First-principles data

Within HSE06 ΔSCF on r2SCAN+rVV10 geometries, an Al atom (bonded to 3 C, and to O of the surface) of intact adsorbed AlEt3 on hydroxylated α-Al₂O₃(0001) surface with 15.3 bridging OH groups per nm² (areal coverage of 0.73 per square nanometer) (remark: its lab check passed, but had no case like this) is found to have an Al 2p3/2 core-level shift with respect to the substrate line of -0.85 eV. Within r2SCAN ΔSCF on r2SCAN+rVV10 geometries, a surface Al atom (bonded to 3 N, and to O of the adsorbate; level with the adsorbate-free surface's top heavy atom) beside intact adsorbed acetic acid on clean (101̄0)-oriented AlN surface (areal coverage of 1.08 per square nanometer) (remark: its lab check passed, but had no case like this; at best metastable, as a reacted form is lower) is found to have an Al 2p3/2 core-level shift with respect to the substrate line of 0.54 eV, an Al 2p3/2 CLS in the initial-state approximation, relative to the substrate peak of 0.23 eV and a final-state contribution to the Al 2p3/2 core-level shift relative to the substrate peak of 0.31 eV.